[r²SCAN] P impurity at the Σ9 (221)[11̄0] symmetric tilt grain boundary in body-centered cubic Mo, one segregated atom for every 0.89 nm² of boundary (remark: not checked against measurements): solute energy at the most stable free-surface site on either side of the fracture, relative to substitutional solution in bulk Mo (negative = segregates) = -2.80 eV